optB88-vdW on rev-vdW-DF2 geometries run on uncoated rutile-phase TiO2(110), ordered monolayer of the carboxylic acid C12H24O2 (R-COOH → RCOO* + H*, R = undecyl, H* on a surface anion), packing density 5.23 molecules/nm², 2 per supercell (remark: not checked against measurements; sensitive to the slab's thickness; not every molecule is bonded to the surface; protons moved, so the layer isn't quite the equation's product) finished: monolayer formation energy per molecule from the uncoated substrate and the vapor (negative values favorable) = -2.67 eV